DFT results

Crystal & Space group & Case & Method & Density of states within about 0.2 eV of the Fermi level [states/eV per atom] & Mean Fermi velocity [10⁵ m/s] \\
\hline
orthorhombic HfSi (hafnium monosilicide) & No. 65 & on the lattice of NbSi & r²SCAN & 0.425 & 5.616 \\